{"compound": "hexagonal close-packed Ir", "system": "10 GPa", "method": "DFT (r2SCAN)", "lowest zone-center optical phonon frequency (negative if imaginary) [cm-1]": 129.7}